Computed values

compound & space group & system & method & remark & result \\
\hline
Rh$_{6}$Sc$_{5}$Zr & #12 & Ag$_{Rh}$ (next to 6 Sc and 2 Zr), 1 of 18 replaced & BEEF-vdW & - & density of states within about 0.4 eV of the Fermi level 0.592 states/eV per atom \\
Cr$_{2}$Si$_{2}$Yb & #139 & Lu$_{Yb}$, 1 of 5 replaced & PBEsol+SOC & 4f moments left out & density of states within about 0.4 eV of the Fermi level 0.885 states/eV per atom; net spin moment of the cell 2.462 μB; largest spin moment on one atom 0.255 μB; largest orbital moment on one atom, in size 0.002 μB \\
Al$_{4}$Pt$_{3}$TiY$_{2}$ & #115 & - & optB88-vdW & - & density of states within about 0.4 eV of the Fermi level 0.691 states/eV per atom \\
C$_{5}$Si$_{2}$TiW$_{2}$ & #160 & neutral Ti$_{W}$ (site 2 of 2), 40-atom simulation cell & r2SCAN+D3(BJ)-ATM & - & density of states within about 0.4 eV of the Fermi level 0.341 states/eV per atom \\
IrV$_{3}$Zr$_{2}$ & #166 & Pt$_{Ir}$, Pt doping level: 12.5% & HSE06 & doubtful: the average over energy may be far from the value at the Fermi level itself, and can even change the other way & density of states within about 0.4 eV of the Fermi level 0.446 states/eV per atom \\
B$_{3}$Ru$_{2}$ & #194 & Y$_{Ru}$, Y doping level: 6.25% & PBEsol & - & density of states within about 0.4 eV of the Fermi level 0.254 states/eV per atom \\
Rh$_{3}$Ti & #221 & In$_{Ti}$, 1 of 8 replaced & r2SCAN+SOC & - & density of states within about 0.4 eV of the Fermi level 0.837 states/eV per atom \\
Al$_{4}$CoCu$_{3}$ & #123 & Hg$_{Al}$ (next to 6 Al and 8 Cu), 1 of 16 replaced & SOGGA & - & density of states within about 0.4 eV of the Fermi level 0.287 states/eV per atom; spin polarisation near the Fermi level -8.30 %; net spin moment of the cell 1.933 μB; largest spin moment on one atom 0.517 μB \\
Zr2PS2 & R-3m & - & LDA & - & density of states within about 0.4 eV of the Fermi level 0.346 states/eV per atom \\
Fe$_{8}$Ga & #139 & neutral Ga$_{Fe}$ (14-fold site), 27-atom simulation cell & r2SCAN & - & density of states within about 0.4 eV of the Fermi level 0.595 states/eV per atom; spin polarisation near the Fermi level -43.13 %; net spin moment of the cell 59.86 μB; largest spin moment on one atom 2.806 μB \\
AgBa$_{2}$IrN & #123 & - & HSE06 & - & density of states within about 0.4 eV of the Fermi level 0.336 states/eV per atom \\
MoNi$_{7}$ & #187 & - & optB86b-vdW & - & density of states within about 0.4 eV of the Fermi level 1.449 states/eV per atom \\
Sn3Si8C3 & Cm & - & LDA & - & density of states within about 0.4 eV of the Fermi level 0.188 states/eV per atom \\
CaCd$_{2}$Cu$_{9}$ & #127 & - & r2SCAN & - & density of states within about 0.4 eV of the Fermi level 0.338 states/eV per atom \\
Pd8Zn2P & P4/mmm & neutral P vacancy, 44-atom cell & PBEsol & - & density of states within about 0.4 eV of the Fermi level 0.748 states/eV per atom \\
Ge$_{2}$IrTi$_{2}$ & #128 & - & PBEsol & - & density of states within about 0.4 eV of the Fermi level 0.650 states/eV per atom \\